Computed values

Hf4GeC2P (No. 187) was studied in DFT-PBEsol, where its formation energy equals -1.04 eV atom⁻¹.

brownmillerite-type Sr2In2O5 (uniaxial strain ∥ [100]: -0.8%) was studied in DFT-PBEsol, where its lowest zone-center optical phonon frequency (negative if imaginary) equals 76.91 cm⁻¹.

Sr2Au3Ge (R-3m) (-1.5% biaxial strain in the (0001) plane) was studied in hybrid DFT (HSE06) (remark: without LO-TO splitting), where its top zone-centre optical mode equals 151 cm⁻¹.

Within PET-OMat-S (machine-learned potential), B2PAs (No. 26) (under biaxial strain of +1.2% in the (001) plane) is found to have a V/N of 13.1 Å3/atom.

Ir2PtNi (No. 119) (under biaxial strain of +1.5% in the (001) plane) was studied in PBEsol+DMFT, where its long-time d-shell moment in the paramagnet (maximum over sites) equals 0.230 μB, its largest instantaneous d-shell moment m_inst equals 1.061 μB and its quasiparticle mass renormalization equals 1.310.

Na2BaSnBr6 (R3) was studied in DFT-PBEsol, where its B_0 equals 17 GPa.

Within r²SCAN+D3(BJ), Pd2AuCu (No. 123) is found to have a near-Fermi-level density of states (DOS, window half-width ≈ 0.2 eV) of 0.585 states/eV per atom and a mean Fermi speed of 5.038 10⁵ m/s.

ZnTa2N4 (No. 227) was studied in DFT (r2SCAN), where its formation energy equals -0.99 eV atom⁻¹.

Within hybrid DFT (HSE06), Ta8Ir (No. 139) is found to have a V/N of 17.5 Å3/atom.

Within DFT-PBEsol, InAlAsSb (Pmm2) (-3.6% biaxial strain in the (100) plane) is found to have a V/N of 27.1 Å3/atom.

Within DFT-PBEsol, Mg2CdZnSe4 (P-42m) is found to have a m_h* (harmonic average over directions) of 0.429 m_e, a Voigt–Reuss–Hill shear modulus of 17.40 GPa, an aggregate Young's modulus Y (VRH) of 47.00 GPa, a second-order elastic constant C11 of 66.64 GPa and a second-order elastic constant C12 of 46.32 GPa.

MgScCoNi3 (No. 160) was studied in DFT (r2SCAN), where its near-Fermi-level density of states (DOS, window half-width ≈ 0.4 eV) equals 0.637 states/eV per atom, its spin polarisation in the vicinity of the Fermi level equals -30.76 %, its maximum phonon frequency at Γ (simulation cell) equals 338.5 cm⁻¹, its largest on-site spin moment equals 1.668 μB and its mixing energy relative to MgScNi4 and MgScCo4 in the F-43m structure equals 18.21 meV per atom.

Within WC, TlGeSbI6 (No. 149) is found to have a V/N of 41.4 Å3/atom.

Ta8Al (No. 139) (+1% (001) biaxial strain, out-of-plane dimension fixed) was studied in PET-OMAD-S (machine-learned potential), where its strain energy E_s equals 3.994 meV per atom and its direction-averaged in-plane stress σ_ip (positive for tension) equals 3.580 GPa.

Within GLLB-SC, CaBeAsH (P3m1) is found to have a computed lowest direct bandgap of 3.636 eV.

Within DFT (r2SCAN), Cd5ZnSTe5 (No. 156) is found to have a unit-cell parameter a of 4.497 angstrom, a c-axis lattice parameter of 22.20 angstrom, a density of 5.542 g/cm^3 and an average distance from each atom to its closest neighbor of 2.717 angstrom.

Within DFT (LDA), ordered Zr0.5Ti0.5Se1.5Te0.5 (No. 156) is found to have a V/N of 22.9 Å3/atom.

Within hybrid DFT (HSE06), barium gallate (No. 182) (keeping the BaAl2O4 lattice) is found to have a computed lowest direct bandgap of 4.862 eV.

Within r²SCAN+D3(BJ)-ATM, La4Hf (No. 166) (2 GPa) is found to have a V/N of 30.0 Å3/atom.

fluorite-type magnesium hydride was studied in DFT-PBEsol, where its B_0 equals 62 GPa. Measurements on MgH2 (distorted CaF2 type) find a bulk modulus of 47.4 GPa.

ordered Mg0.5Cd0.5Se0.75S0.25 (No. 1) was studied in DFT (r2SCAN), where its static dielectric constant ε_0 equals 9.3.

ordered Sr2Sn0.5Ge0.5O4 (No. 12) was studied in DFT (r2SCAN), where its B_0 equals 130 GPa.

Within PET-OMat-S (machine-learned potential), KNaLiAs (No. 160) is found to have a Voigt–Reuss–Hill shear modulus of 11.20 GPa, an aggregate Young's modulus Y (VRH) of 27.05 GPa, a second-order elastic constant C11 of 47.94 GPa, a second-order elastic constant C12 of 9.87 GPa, a second-order elastic constant C13 of 1.96 GPa and a second-order elastic constant C33 of 24.90 GPa.

VPdSi2 (No. 123) was studied in DFT (r2SCAN), where its formation energy equals -0.24 eV atom⁻¹.

Within SevenNet-0 (machine-learned potential), BaZnGa2Al (No. 119) is found to have a B_0 of 41 GPa.

ordered Sc0.5Al0.5N (No. 26) (uniaxial strain ∥ [010]: +1.5%) was studied in DD-r²SCANH, where its computed lowest direct bandgap equals 3.625 eV.

CdCuAg4 (No. 12) was studied in MS-B86bl, where its near-Fermi-level density of states (DOS, window half-width ≈ 0.2 eV) equals 0.270 states/eV per atom.

Within DFT (r2SCAN), MgScAu2 (No. 194) is found to have a formation energy of -0.74 eV atom⁻¹.

Within r²SCAN+D3(BJ)-ATM, YScIn2N4 (No. 12) is found to have a lowest zone-center optical phonon frequency (negative if imaginary) of 123.0 cm⁻¹, an average ε_∞ of 8.023 and a long-wavelength refractive index n_∞ averaged over polarisation directions of 2.833.

zinc metatitanate (No. 36) (uniaxial strain ∥ [010]: -1.5%) was studied in DFT-PBEsol, where its V/N equals 10.4 Å3/atom.

Ba2CaNbO6 (No. 12) (uniaxial strain ∥ [100]: -4.5%) was studied in hybrid DFT (HSE06), where its near-Fermi-level density of states (DOS, window half-width ≈ 0.2 eV) equals 0.599 states/eV per atom, its strain energy E_s equals 11.95 meV per atom and its σ_uniaxial (tensile > 0) equals -6.479 GPa.

Li2CdGeBr6 (No. 146) was studied in optB88-vdW, where its B_0 equals 28 GPa.